HfZrSe4 in C2/m by r²SCAN+rVV10 -> Pugh's ductility index (B/G) 1.89, longitudinal elastic wave velocity (vl) 3.01 km s⁻¹, transverse sound velocity 1.68 km s⁻¹, average acoustic velocity 1.87 km s⁻¹, ΘD 188 K, amorphous limit of the lattice thermal conductivity 0.40 W m-1 K-1